Computed values

the reaction Rh(PF3)* → Rh* + PF3* on Al/Rh-terminated RhAl(110) precovered with 7.9 P per nm² (supercell area of 1.01 nm²) was studied in harmonic transition-state theory on RPBE//rev-vdW-DF2 (remark: the surface itself rearranges; the layer rearranges into a lower form than its reference; the layer has a lower arrangement that the search missed; counts from the reactant's rearranged layer; the top may be too high, as its layer is in a higher form than the reactant's; the search may have missed a lower arrangement of the layer; the barrier may be too low, as DFT didn't follow the whole path), where its 200 °C forward rate constant, log10(k/s⁻¹) equals 2.7, its 300 °C forward rate constant, log10(k/s⁻¹) equals 4.6 and its 400 °C forward rate constant, log10(k/s⁻¹) equals 5.9. Within LC-ωPBE-D3(BJ)/SMD//B3LYP-D4 with no outer waters, the aqueous conversion of [RuO2(C2H3O2)(OH)(H2O)] (trigonal bipyramidal, triplet, ligand bound by 1 carboxyl O) to [RuO2(C2H3O2)(OH)(H2O)] (trigonal bipyramidal, singlet, ligand bound by 1 carboxyl O) (ligand, in any protonation state: acetate) (remark: not checked against measurements) is found to have a standard-state Gibbs free energy change (25 °C) of 7.2 kJ/mol. the dissociation of adsorbed PF$_3$ into adsorbed PF$_2$ and F on the Al/Ru-terminated RuAl(110) surface was studied in optB88-vdW//rev-vdW-DF2 (remark: not checked against measurements), where its ΔE of reaction with adsorbates at infinite separation equals -0.50 eV. HF/H$_3$O⁺-mediated cleavage of the Zr–N bond in aqueous solution (oxidised zirconium nitride surface modelled as a ZrF$_3$-NHZr(OH)$_3$ cluster) (3 additional explicit water molecules, 1 M preassociated etchant, incoming ligand binds to the metal first) was studied in ωB97M-V/C-PCM//B3LYP-D4 (remark: this method missed its lab check; includes the metal's uptake of water; the metal may hold too few waters; forms with a further bridge, which can be much lower, were left out), where its Gibbs energy at 25 °C of the second transition state, where the zirconium–nitrogen bond breaks, referenced to infinitely separated reactants equals -239.6 kJ/mol and its relative Gibbs energy of the post-reaction complex (25 °C, separated reactants as zero) equals -360.4 kJ/mol. A Si atom (bonded to 4 Cl, and to F of the surface) of intact adsorbed SiCl4 on partially F-terminated AlN(0001) (three F to every four top Al atoms) (adsorbed at an areal density of 1.00/nm²) was studied in r²SCAN ΔSCF on r²SCAN+rVV10 geometries (remark: not checked against measurements; the slab has an unscreened polarization field; at best metastable, as a reacted form is lower; a bond of the surface opens), where its Si 2p3/2 core-level shift with respect to Si bound to 4 Cl atoms in gaseous SiCl$_4$ equals 0.91 eV, its initial-state term of ΔE$_B$(Si 2p3/2) relative to Si attached to 4 Cl in SiCl$_4$ gas equals 2.22 eV and its final-state relaxation contribution to the Si 2p3/2 chemical shift from silicon bonded to 4 chlorine atoms in the free SiCl$_4$ molecule equals -1.31 eV. Within r2SCAN meta-GGA, interstitial Mn in HfC (Fm-3m) is found to have a QTAIM atomic charge q(Mn) of 0.65 e, a local magnetic moment on Mn of 2.34 Bohr magnetons, a V$_{rel}$ of 18.7 Å^3, a minimum Mn-C distance of 1.95 Å and a minimum Mn-Hf distance of 2.36 Å. Within r2SCAN meta-GGA, a La dopant on a Hf site in ferroelectric orthorhombic HfO$_2$ (net spin moment: 3 μB for charge +2, 2 μB for charge +1) (remark: the same atoms are lower as another defect; the spin is unsure; one charge would lose its carrier to a band) is found to have a mass-weighted structural difference ΔQ = (Σ m$_i$ ΔR_i²)^½ between charge states +2 and +1 of 2.74 amu^½ Å and a maximum displacement of any atom between the q = +2 and q = +1 geometries of 0.23 Å. Ta on Hf's site in HfZrO4 (Pc) (net spin 1 μB at charge 0 and 2 μB at charge -1) was studied in DD-r²SCAN (remark: the host also self-traps holes; such values missed their lab check), where its vertical emission energy for radiative hole capture at charge state -1 equals 4.52 eV and its vertical photoionization energy for hole emission from charge state 0 equals 6.21 eV.